{"formula": "tetragonal AuGa5Te8", "sg": "P-42m", "case": "bismuth-for-tellurium substitution (next to 1 Au and 2 Ga), 12.5% Bi substitution", "xc": "PBEsol+D3(BJ)", "theoretical electronic gap between occupied and empty levels [eV]": 0.000}
{"formula": "monoclinic SnGe3Te4", "sg": "Pm", "case": "boron-for-germanium substitution (site 2 of 3), site fraction 1/12", "xc": "DD-RSH-CAM", "remark": "doubtful", "theoretical electronic gap between occupied and empty levels [eV]": 0.073}
{"formula": "rhombohedral Sr3GeN3", "sg": "R-3", "case": "tin-for-germanium substitution, site fraction 1/6", "xc": "HISS", "theoretical electronic gap between occupied and empty levels [eV]": 1.052}
{"formula": "stannite-type Cu2HgGeTe4", "xc": "r2SCAN+rVV10", "theoretical electronic gap between occupied and empty levels [eV]": 0.000}
{"formula": "tetragonal SnSiGe2", "sg": "P-4m2", "case": "neutral tin-on-silicon antisite, supercell of 32 atoms", "xc": "r2SCAN+rVV10", "theoretical electronic gap between occupied and empty levels [eV]": 0.152}
{"formula": "trigonal Ge3Si", "sg": "P3m1", "case": "nitrogen-for-silicon substitution (site 1 of 4), site fraction 1/12", "xc": "HSE06", "theoretical electronic gap between occupied and empty levels [eV]": 0.000}
{"formula": "CaSnAs2O8", "sg": "C2/m", "case": "neutral As vacancy, 48-atom cell", "xc": "r2SCAN+rVV10", "theoretical electronic gap between occupied and empty levels [eV]": 0.767}
{"formula": "CoAl2TeO8", "sg": "Cmmm", "xc": "sX-LDA", "theoretical electronic gap between occupied and empty levels [eV]": 0.133, "largest single-site spin moment (m_max) [μB]": 2.051}
{"formula": "InAl5Sb6", "sg": "Pm", "case": "neutral Sb vacancy (site 4 of 6), 24-atom cell", "xc": "mBJ", "theoretical electronic gap between occupied and empty levels [eV]": 0.000}
{"formula": "monoclinic ScIn6GaN8", "sg": "C2/m", "case": "neutral nitrogen monovacancy (site 3 of 4), supercell of 32 atoms", "xc": "HSE06", "theoretical electronic gap between occupied and empty levels [eV]": 0.000}
{"formula": "monoclinic Al5NAs3Sb", "sg": "Cm", "case": "tellurium-for-arsenic substitution (site 1 of 3), site fraction 1/18", "xc": "LDA", "theoretical electronic gap between occupied and empty levels [eV]": 0.000}
{"formula": "rocksalt PbS", "case": "ruthenium-for-lead substitution, site fraction 1/16", "xc": "sX-LDA", "theoretical electronic gap between occupied and empty levels [eV]": 0.275}
{"formula": "α2-Ti3Al", "case": "lead-for-titanium substitution, 16.7% Pb substitution", "xc": "HSE06", "theoretical electronic gap between occupied and empty levels [eV]": 0.000}
{"formula": "Pb6SnS7", "sg": "R-3", "case": "Cl substituting for S (next to 6 Pb), 1 in 28", "xc": "optB86b-vdW", "theoretical electronic gap between occupied and empty levels [eV]": 0.000}
{"formula": "In3Ga3P5As", "sg": "P3m1", "case": "neutral P-on-Ga antisite (site 2 of 3), 36-atom cell", "xc": "PBEsol", "theoretical electronic gap between occupied and empty levels [eV]": 0.000}
{"formula": "orthorhombic Hg3SeTe2", "sg": "Imm2", "case": "zinc-for-mercury substitution (next to 2 Se and 2 Te), site fraction 1/15", "xc": "vdW-DF", "theoretical electronic gap between occupied and empty levels [eV]": 0.000}
{"formula": "RbH4VO2F4", "sg": "C2/c", "case": "neutral H interstitial, 24-atom cell", "xc": "HSE06", "theoretical electronic gap between occupied and empty levels [eV]": 0.222, "total spin moment per cell [μB]": 5, "largest single-site spin moment (m_max) [μB]": 2.341}
{"formula": "InGa3As4", "sg": "P3m1", "case": "neutral In vacancy, 32-atom cell", "xc": "HSE06", "theoretical electronic gap between occupied and empty levels [eV]": 0.000}
{"formula": "rhombohedral Ag3VS3Se", "sg": "R3m", "case": "neutral silver interstitial, supercell of 32 atoms", "xc": "HSE06", "theoretical electronic gap between occupied and empty levels [eV]": 1.370, "total spin moment per cell [μB]": 1, "largest single-site spin moment (m_max) [μB]": 0.987}
{"formula": "pyrite-type PdN2", "case": "calcium-for-palladium substitution, site fraction 1/8", "xc": "HSE06", "theoretical electronic gap between occupied and empty levels [eV]": 0.000}
{"formula": "rhombohedral Ba2La2CoTe2O12", "sg": "R-3", "case": "neutral fluorine at an interstitial site, supercell of 38 atoms", "xc": "HISS", "theoretical electronic gap between occupied and empty levels [eV]": 1.669, "total spin moment per cell [μB]": 7, "largest single-site spin moment (m_max) [μB]": 3.204}
{"formula": "CuHgSI", "sg": "Pna21", "case": "neutral Cu-on-S antisite, 32-atom cell", "xc": "PBEsol", "theoretical electronic gap between occupied and empty levels [eV]": 0.000}
{"formula": "kesterite MgCu2SnSe4", "xc": "PBEsol", "theoretical electronic gap between occupied and empty levels [eV]": 0.000}
{"formula": "hexagonal Ca2AgZn2P3", "sg": "P63/mmc", "xc": "PBEsol", "theoretical electronic gap between occupied and empty levels [eV]": 0.000}
{"formula": "Ga6PSb5", "sg": "P3m1", "case": "neutral Sb vacancy (site 1 of 5), 36-atom cell", "xc": "r2SCAN+rVV10", "remark": "doubtful: the moment doesn't fit the electron count, so bands are partly filled on this k-mesh", "theoretical electronic gap between occupied and empty levels [eV]": 0.000}
{"formula": "trigonal Ta7NbC4", "sg": "P3m1", "xc": "PBEsol", "theoretical electronic gap between occupied and empty levels [eV]": 0.000}
{"formula": "tetragonal AgInTe2", "sg": "I-42d", "case": "molybdenum-for-silver substitution, 25% Mo substitution", "xc": "r2SCAN+rVV10", "remark": "doubtful: the run may have ended in a false, metastable or unconverged electronic or spin state", "theoretical electronic gap between occupied and empty levels [eV]": 0.000}
{"formula": "monoclinic Ca3V2O8", "sg": "C2/m", "case": "zirconium-for-vanadium substitution, site fraction 1/8", "xc": "DD-RSH-CAM", "theoretical electronic gap between occupied and empty levels [eV]": 4.168, "total spin moment per cell [μB]": 1, "largest single-site spin moment (m_max) [μB]": 0.843}
{"formula": "tetragonal GaBP2", "sg": "P-4m2", "case": "bismuth-for-phosphorus substitution, site fraction 1/16", "xc": "PBEsol", "theoretical electronic gap between occupied and empty levels [eV]": 0.000}
{"formula": "tetragonal KMg4Sb3", "sg": "P4/mmm", "case": "neutral antimony-on-magnesium antisite, supercell of 32 atoms", "xc": "HSE06", "theoretical electronic gap between occupied and empty levels [eV]": 0.000}
{"formula": "In5AlP4Sb2", "sg": "P3m1", "case": "Sn substituting for Sb (site 1 of 2), 1 in 6", "xc": "HSE06", "theoretical electronic gap between occupied and empty levels [eV]": 0.000}
{"formula": "triclinic In4GaBAs6", "sg": "P1", "case": "neutral indium monovacancy (site 3 of 4), supercell of 36 atoms", "xc": "SG4", "theoretical electronic gap between occupied and empty levels [eV]": 0.000}